DFT results

Task: estimate the DFT-PBEsol result for a substitutional Mo atom in Ag [Fm-3m].
Answer: Mo defect site moment along the supercell's total magnetic moment 1.81 Bohr magnetons

Q: What does RPBE give for a substitutional Mo atom in Au [Fm-3m]?
A: The Mo defect site moment along the supercell's total magnetic moment is 2.21 Bohr magnetons.